Simulation summary

c-BN, magnesium–silicon complex (MgB–SiB), defect charge 0, near-Cs geometry, strictly C1 by RPBE at r2SCAN's lattice → average Si–N bond length over 4 bonds to the defect Si 1.678 Å
GaN, indium–silicon complex (InGa–SiGa), C1 geometry, q = +1 by HSE06 at r2SCAN's lattice → average Si–N bond length over 4 bonds to the defect Si 1.776 Å